Calculations on the (111) surface of L12 ScAl$_3$ (ScAl$_3$-terminated, with ScAl$_3$ beneath) with DFT-r2SCAN yield a surface energy of 1.4 J/m².
Calculations on the (101) surface of FePd7 (I4/mmm) (ending in half a plane of Fe over Pd) with DFT-r2SCAN yield a surface energy of 1.9 J/m².